Computed values

Q: What does LDA give for Ag₂At₆AuLi₃ (P31m) (remark: doubtful: it includes the strain energy of another functional's geometry)?
A: The enthalpy of mixing ΔH_mix from the P3m1 end members LiAgAt₂ and LiAuAt₂ is 2.251 meV/atom.